First-principles data

Compound	Symmetry	Method	Density of states within about 0.2 eV of the Fermi level [states/eV per atom]	Mean Fermi velocity [10⁵ m/s]	Spin polarisation near the Fermi level [%]	Largest spin moment on one atom [μB]	experiment
B2 FeCo	Pm3̄m	DFT-PBE	0.682	4.006	-53.94	2.802	ordered moment 3 μB (B2, for Fe, ordered alloy, approximate value, polarised neutron diffraction)